1. chalcopyrite As2MgSn, (110) facet, 4.3 Å thick film: DFT (PBE) surface formation energy 0.46 J/m^2
2. rock-salt InP (Fm-3m), (001) facet, 13.6 Å thick film: DFT (PBE) work function φ 4.60 eV [observed: InP (zincblende, F-43m): work function = 4.7 eV (300 K)]
3. MnP-type NiSi (Pnma), Au substituting for Ni, 12.5% Au: DFT (PBE) unit-cell parameter a 5.258 Å, b-axis lattice constant 3.416 Å, lattice constant c 5.720 Å, average of the 10 shortest interatomic distances from the doping site 2.620 Å, volumetric strain based on volume per atom 5.065 %
4. rhombohedral Al2NP (R3m), (11-20) facet, 8.7 Å thick film: r2SCAN meta-GGA electron affinity χ 4.12 eV
5. monoclinic CdMg2S4Zn (Pm): DFT (PBEsol) cell volume per atom 22.2 Å³ per atom
6. monoclinic ordered WS0.25Se1.75 (Cm), two-dimensional crystal, 2L: HSE06@PBE (remark: doubtful) valence band maximum below the vacuum level 4.98 eV
7. trigonal Al2AsInP2 (P3m1), substitutional germanium on the phosphorus site (next to 4 Al), substitution level 1/8: DFT (PBEsol) substitution energy 1.83 eV
8. skippenite (Bi2Se2Te) (R-3m), sheet, 3 layers: r²SCAN+D3(BJ) valence band maximum below the vacuum level 5.62 eV